Simulation summary

formula, space group, functional, result
UNpSbN2, I4mm, r²SCAN, magnitude of the N quadrupole coupling constant 0.189 MHz; highest NQR transition frequency for N 0.152 MHz
MgGeP2, I-42d, r²SCAN, magnitude of the Ge quadrupole coupling constant 2.37 MHz; highest NQR transition frequency for Ge 0.396 MHz; principal EFG component V_zz at the P site -9.13 ×10²¹ V/m²; η_Q(P) 0.82
CuGaCrSe₄, No. 91, r²SCAN, magnitude of the Ga quadrupole coupling constant 1.10 MHz; highest NQR transition frequency for Ga 0.556 MHz; principal EFG component V_zz at the Cr site -0.48 ×10²¹ V/m²; η_Q(Cr) 0.02; magnitude of the Cr quadrupole coupling constant 1.73 MHz; highest NQR transition frequency for Cr 0.867 MHz
Ti₄CuO₂, No. 63, r²SCAN, magnitude of the O quadrupole coupling constant 1.05 MHz; highest NQR transition frequency for O 0.307 MHz
Au₂HfGa, No. 139, r²SCAN, magnitude of the Ga quadrupole coupling constant 36.9 MHz; highest NQR transition frequency for Ga 18.4 MHz
TaZn, No. 67, r²SCAN, magnitude of the Zn quadrupole coupling constant 9.25 MHz; highest NQR transition frequency for Zn 2.74 MHz
EuNiAs₂, No. 63, r²SCAN, magnitude of the Ni quadrupole coupling constant 7.86 MHz; highest NQR transition frequency for Ni 4.05 MHz
Ti₂NbS₆, No. 12, r²SCAN+rVV10, magnitude of the Nb quadrupole coupling constant 43.9 MHz; highest NQR transition frequency for Nb 7.27 MHz
KAsOF₄, No. 14, r²SCAN, magnitude of the As quadrupole coupling constant 44.2 MHz; highest NQR transition frequency for As 22.7 MHz; principal EFG component V_zz at the O site -13.2 ×10²¹ V/m²; η_Q(O) 0.89; magnitude of the O quadrupole coupling constant 8.20 MHz; highest NQR transition frequency for O 2.21 MHz
La2Ir4PdGe3, P-4m2, r²SCAN, magnitude of the Pd quadrupole coupling constant 49.6 MHz; highest NQR transition frequency for Pd 14.9 MHz
ScZrIr, No. 62, r²SCAN, magnitude of the Zr quadrupole coupling constant 12.2 MHz; highest NQR transition frequency for Zr 3.39 MHz
Ba₃InZr₂O₉, No. 164, r²SCAN, magnitude of the Zr quadrupole coupling constant 0.211 MHz; highest NQR transition frequency for Zr 0.063 MHz